Calculated properties

## matlockite-type SrClF (P4/nmm)
rVV10 results
K_0: 55 GPa
experiment: bulk modulus 61 GPa

## tetragonal trimanganese tetraoxide (Mn3O4) (I41/amd, #141)
rVV10, Reuss's bound, as under hydrostatic pressure results
K_0: 123 GPa
experiment: bulk modulus 137 GPa (hausmannite, powder, isothermal, pressure derivative assumed 4, static compression)